We ran HSE on Y2Se3 (space group R-3c) and found that its electron effective mass m* is 0.82 m₀.

When cubic Sr$_3$BiBr$_3$ (space group Pm$\bar{3}$m, #221) is calculated with TASK, the electron effective mass m* is 0.44 m₀.

We ran r²SCAN on monoclinic BaSr$_4$N$_2$Se$_2$ (space group C2/m, #12) and found that its electron effective mass m* is 0.29 m₀.

When monoclinic La$_2$Al$_2$SeS$_3$ (space group Pm, #6) is calculated with mBJ, the electron effective mass m* is 1.52 m₀.

When orthorhombic SnGe$_2$SiO$_8$ (space group Immm, #71) is calculated with HSE, the electron effective mass m* is 0.29 m₀.

We ran TASK on AgAlSiTe3Se (space group P1) and found that its electron effective mass m* is 0.61 m₀.

When cubic LiTaRuGe (space group F$\bar{4}$3m, #216) is calculated with SCAN, the electron effective mass m* is 0.36 m₀.

We ran WC on rhombohedral Hf$_2$Pt$_2$GeSn (space group R3m, #160) and found that its electron effective mass m* is 0.86 m₀.

When Ba4SrTe5 (space group R-3m) is calculated with r²SCAN, the electron effective mass m* is 0.39 m₀.

When orthorhombic barium molybdate (space group Cmcm, #63) is calculated with DFT-LDA, the electron effective mass m* is 1.22 m₀.

We ran GGA-PBEsol on cubic LiZrRhSn (space group F$\bar{4}$3m, #216) and found that its electron effective mass m* is 2.82 m₀.

We ran PBEsol+SOC on cubic Na$_2$AuBr (space group Fm$\bar{3}$m, #225) and found that its electron effective mass m* is 0.23 m₀.

When K2GeF2Cl4 (space group I4/mmm) is calculated with GGA-PBEsol, the electron effective mass m* is 0.64 m₀.

We ran r²SCAN on Li2CaCd2Te4 (space group C2/m) and found that its electron effective mass m* is 0.24 m₀.

When orthorhombic ZnCd$_3$Te$_4$ (space group Pmm2, #25) is calculated with GGA-PBEsol, the electron effective mass m* is 0.06 m₀.

When InAl4P3As2 (space group I-4m2) is calculated with DFT-LDA, the electron effective mass m* is 0.37 m₀.

When monoclinic CsLiH$_4$N$_2$ (space group Pm, #6) is calculated with GGA-PBEsol, the electron effective mass m* is 0.44 m₀.

We ran rVV10 on monoclinic HfRuI$_2$Br$_4$ (space group C2/m, #12) (remark: doubtful) and found that its electron effective mass m* is 0.67 m₀.

When CuAgIn2S2Se2 (space group P1) is calculated with r²SCAN, the electron effective mass m* is 0.07 m₀.

We ran rVV10 on ScBr2Cl (space group P1) (remark: doubtful) and found that its electron effective mass m* is 2.66 m₀.

We ran rVV10 on Mg2CaI6 (space group C2/m) (remark: doubtful) and found that its electron effective mass m* is 0.30 m₀.

When tetragonal ordered K0.25Rb0.75AgSe (space group I4mm) is calculated with r²SCAN, the electron effective mass m* is 0.19 m₀.

When monoclinic Pb$_2$SnF$_8$ (space group C2/m, #12) is calculated with MS-B86bl, the electron effective mass m* is 0.94 m₀.

We ran MS2 on monoclinic BiGaO$_3$ (space group Cm, #8) and found that its electron effective mass m* is 0.38 m₀.